Computed values

Formula & Case & Functional & Remark & Result \\
\hline
B in an interstitial position at the (211) twin GB of C11b MoSi$_2$ & one solute atom per 0.85 nm² & DFT (r2SCAN) & not checked against measurements & interstitial segregation energy from bulk MoSi$_2$ at the lowest-energy segregation site (negative if exothermic) -1.21 eV \\
interstitial B at the coincidence interface of tetragonal MoSi2(110) with bcc Ta(110) & most stable interstitial site, one solute atom per 1.06 nm², matched at 3:7 surface cells, rotated by 24.7°, Ta strained by 1.4% and -3.1% & DFT (r2SCAN) & not checked against measurements; an idealized interface, with no sites tried inside the Ta & ΔE for moving the solute from an interstitial site in bulk MoSi$_2$ to the segregation site (negative = downhill) -2.24 eV \\